Calculations on orthorhombic HfSn2 in Fddd with r2SCAN meta-GGA yield a magnetic moment per atom of 0.00 μB per atom.
Calculations on orthorhombic TaWGaB2 in Pmmn with r2SCAN meta-GGA yield a magnetic moment per atom of 0.00 μB per atom.
Calculations on tetragonal Mg11Zn4InS16 in I-42m with r2SCAN meta-GGA yield a magnetic moment per atom of 0.00 μB per atom.
With r2SCAN meta-GGA, we obtain for rhombohedral Cs3Ir2H9 in R-3c a magnetic moment per atom of 0.00 μB per atom.
Calculations on monoclinic AgSc31Se32S16 in C2/m with r2SCANh yield a magnetic moment per atom of 0.00 μB per atom.
With r2SCAN meta-GGA, we obtain for Tm3Bi13O24 in P1 (remark: 4f moments left out) a magnetic moment per atom of 0.00 μB per atom.
Calculations on orthorhombic YZrNi2 in Pmn21 with r2SCAN meta-GGA yield a magnetic moment per atom of 0.00 μB per atom.
With r2SCANh, we obtain for KNaLa2Ag(BO3)3 in Ima2 a magnetic moment per atom of 0.00 μB per atom.
With r2SCAN+rVV10, we obtain for triclinic Mg8Hg22BeRhSe32 in P1 a magnetic moment per atom of 0.00 μB per atom.
Calculations on rhombohedral Sb2(SeO6)(SO4)2 in R-3 with r2SCAN+rVV10 yield a magnetic moment per atom of 0.00 μB per atom.
With r2SCAN meta-GGA, we obtain for tetragonal Hf3W2NiCu3 in I4mm a magnetic moment per atom of 0.00 μB per atom.
Calculations on MoFe42Si13As2 in I4mm with r2SCAN meta-GGA (remark: the magnetic order is undecided) yield a magnetic moment per atom of 1.66 μB per atom.
With HSE06 hybrid DFT, we obtain for orthorhombic Li5CuS3 in Imm2 a magnetic moment per atom of 0.00 μB per atom.
With r2SCAN meta-GGA, we obtain for V2Pd2N in R-3m a magnetic moment per atom of 0.00 μB per atom.
With DFT (PBEsol), we obtain for RbTi3N4 in R-3m a magnetic moment per atom of 0.00 μB per atom.
Calculations on trigonal Ca2Al2Ge2Te in P3m1 with r2SCANh yield a magnetic moment per atom of 0.00 μB per atom.